Simulation summary

Zr2PdCu (P4/mmm, #123), -1% uniaxial strain along [110]; PET-OMAD-S (machine-learned potential); elastic strain energy: 0.199 meV atom⁻¹; tension-positive uniaxial stress: -0.293 GPa
Fe6InGe (P4/mmm, #123); DFT-HSE06 (remark: doubtful: it relaxed to a cell whose proportions differ from the given one's by over 8%); density of electronic states g(E) within roughly 0.2 eV on either side of the Fermi level: 0.410 states/eV per atom; spin polarization P close to the Fermi level: -49.98 %; largest single-site spin moment (m_max): 3.178 Bohr magnetons
Co4Pd5 (I4/mmm, #139); SevenNet-0 (machine-learned potential) (remark: without LO-TO splitting); maximum zone-center phonon frequency (no LO-TO splitting): 222 cm⁻¹
Pt2CoAl3 (P4/mmm, #123); LDA (VWN); calculated band gap: 0.0 eV
PdPt2Sb2 (R-3m, #166), +2% uniaxial strain along [11-20], other dimensions held; SG4; density of electronic states g(E) within roughly 0.2 eV on either side of the Fermi level: 0.374 states/eV per atom; elastic strain energy: 4.277 meV atom⁻¹; tension-positive uniaxial stress: 3.429 GPa
Mg2SnZn2Te5 (I-4m2, #119); DFT-r2SCAN; heat of formation: -0.6 eV per atom
Au4Ag3CdIn (P-1, #2), P-1 order with 100% unlike pairs; DFT-PBEsol; density of electronic states g(E) within roughly 0.4 eV on either side of the Fermi level: 0.281 states/eV per atom; energy relative to the Cm ordering: -1.053 meV atom⁻¹
Sn3GeSi2 (C222_1, #20); PET-OMat-S (machine-learned potential); arithmetic mean of the Voigt and Reuss shear moduli: 32.68 GPa; VRH-averaged elastic modulus E: 79.96 GPa; max. Γ phonon freq. (computed cell): 328.1 cm⁻¹; energy relative to the I-4m2 ordering: -0.683 meV atom⁻¹; Poisson's ratio ν_H in the Hill approximation: 0.223; empirically predicted hardness H_V: 4.935 GPa